DFT results

Zn₄S₂SeTe [No. 123] by rSCAN → density of states N(E) averaged over approximately EF ± 0.2 eV 0.173 states/eV per atom
Fe [No. 225] by DFT (LDA) → density of states N(E) averaged over approximately EF ± 0.2 eV 1.522 states/eV per atom, avg. Fermi velocity vF 3.957 10⁵ m/s, maximum spin magnetic moment on a single atom 0.052 Bohr magnetons [lab value: Fe (fcc, Fm-3m): ordered moment 0.7 μB (for Fe, metastable fcc phase)]
Sn₂ZrS₄Te₂ [No. 164], under 4 GPa pressure by DFT-HSE06 → density of states N(E) averaged over approximately EF ± 0.2 eV 0.179 states/eV per atom
TaNbWMo [F-43m], +0.75% uniaxial strain along [001] by HISS → density of states N(E) averaged over approximately EF ± 0.2 eV 0.644 states/eV per atom, avg. Fermi velocity vF 7.340 10⁵ m/s, energy difference ΔE with respect to the unstrained lattice 0.150 meV per atom, uniaxial stress (tension positive) 1.010 GPa
W₂GePt₃ [No. 8] by DFT (LDA) → density of states N(E) averaged over approximately EF ± 0.2 eV 0.590 states/eV per atom
GeSe₂ [No. 164] by vdW-DF3-opt1 → density of states N(E) averaged over approximately EF ± 0.2 eV 0.393 states/eV per atom, avg. Fermi velocity vF 3.248 10⁵ m/s, total-energy difference E − E_P41212 31.05 meV per atom
Tl3Bi [P63/mmc] by mBEEF → density of states N(E) averaged over approximately EF ± 0.2 eV 0.404 states/eV per atom
YAu4Cu2 [I4/mmm] by DFT-r2SCAN → density of states N(E) averaged over approximately EF ± 0.2 eV 0.477 states/eV per atom
D022 NbAl₃, +1.5% shear, axes [100] and [001] by DFT (LDA) → density of states N(E) averaged over approximately EF ± 0.2 eV 0.160 states/eV per atom, avg. Fermi velocity vF 2.941 10⁵ m/s, energy difference ΔE with respect to the unstrained lattice 1.209 meV per atom, shearing stress 1.690 GPa
Mn₆CN₂ [No. 162], under 10 GPa pressure by mBEEF → density of states N(E) averaged over approximately EF ± 0.2 eV 0.503 states/eV per atom, spin polarization P close to the Fermi level 7.89 %, maximum spin magnetic moment on a single atom 2.454 Bohr magnetons
WSn₂S₆ [No. 12], under uniaxial strain of -1% in the [010] direction by r2SCAN+rVV10 → density of states N(E) averaged over approximately EF ± 0.2 eV 0.498 states/eV per atom, energy difference ΔE with respect to the unstrained lattice 0.959 meV per atom, uniaxial stress (tension positive) -1.170 GPa
AgCu [No. 166], under uniaxial strain of -0.75% in the [0001] direction by r2SCAN+rVV10 → density of states N(E) averaged over approximately EF ± 0.2 eV 0.273 states/eV per atom, avg. Fermi velocity vF 12.79 10⁵ m/s
MoNi₂ [No. 191] by TPSS → density of states N(E) averaged over approximately EF ± 0.2 eV 0.879 states/eV per atom, avg. Fermi velocity vF 3.990 10⁵ m/s
CsCl-type PbS by mBEEF → density of states N(E) averaged over approximately EF ± 0.2 eV 0.207 states/eV per atom, avg. Fermi velocity vF 3.532 10⁵ m/s
CoPtFe₅ [No. 160] by DFT-r2SCAN → density of states N(E) averaged over approximately EF ± 0.2 eV 0.689 states/eV per atom, spin polarization P close to the Fermi level -58.76 %, maximum spin magnetic moment on a single atom 3.082 Bohr magnetons
Ti2Se3 [R-3m], +2% uniaxial strain along [11-20] by r2SCAN+rVV10+SOC → density of states N(E) averaged over approximately EF ± 0.2 eV 0.740 states/eV per atom